DFT (r2SCAN) gives Zr<sub>4</sub>Ni<sub>2</sub>H<sub>9</sub> (zirconium nickel hydride) in P-1 an unscreened Drude plasma energy of 2.13 eV, a minimum unscreened ħω_p over polarizations of 1.94 eV, a lowest plasmon energy ħω_pl of 18.98 eV, a solar-weighted absorptance of an optically thick sample of 49 %, a light transmittance τ<sub>v</sub> of a 10 nm layer of 29 % and a hyperbolic spectral bandwidth Δ(ħω) of 0.00 eV.
DFT (r2SCAN) gives ZrFe intermetallic in Cmcm a Zr 4d contribution to N(E<sub>F</sub>) in states per eV per Zr atom of 0.96 and a Fe 3d contribution to N(E<sub>F</sub>) in states per eV per Fe atom of 0.64.
r2SCAN+U gives TlVF4 in P21/m a closest V–F contact distance of 1.89 Å and a closest Tl–F contact distance of 2.69 Å.
hybrid DFT (HSE06) gives Rb<sub>3</sub>Pm<sub>2</sub>AcTe<sub>6</sub> (rubidium promethium actinium telluride) in C2/m (remark: 4f levels left out) a calculated band gap of 2.13 eV.